Calculated properties

Within transition-state theory on HSE06-D3(BJ)//r2SCAN+rVV10, the reaction O-[C4H12NSi]* + HfCp(NMe2)3 → O-Hf(C5H5)(NMe2)2* + [C4H12NSi]NMe2 (HfCp(NMe2)3 = (cyclopentadienyl)tris(dimethylamido)hafnium) at a full inhibitor layer of bis(dimethylamino)dimethylsilane (bound by SiMe2(NMe2)2 + H* → SiC4H12N* + C2H7N; 2.1 per nm²) on a-SiO$_2$ slab with 4.1 surface OH per nm² (1.45 nm² surface unit cell, gas-phase pressure of 10 Pa) (remark: not checked against measurements; an unconfirmed saddle; one patch of a glass that a learned potential made; the slab has a lower form; with estimated vibrations) is found to have a log10 k$_{fwd}$ (k$_{fwd}$ in s⁻¹, adsorbed reactant) at 250 °C of -16.1.
The reaction [C5H7O2]* + MoO2Br2 → Br* + [C5H7O2]MoO2Br at a full inhibitor layer of acetylacetone (enol) (bound by Hacac + NH2* → C5H7O2* + NH3; 3.4 per nm²), less one molecule per cell, on a-Si$_3$N$_4$ with an areal density of 4.3 per nm² for NH$_2$ and 4.3 per nm² for NH (1.16 nm² surface unit cell, gas-phase pressure of 10 Pa) was studied in transition-state theory on optB88-vdW//r2SCAN+rVV10 (remark: not checked against measurements; its edge-sharing tetrahedra may be unusually reactive; one patch of a glass that a learned potential made; the slab has a lower form; with estimated vibrations), where its log10 k$_{fwd}$ (k$_{fwd}$ in s⁻¹, adsorbed reactant) at 400 °C equals -7.2.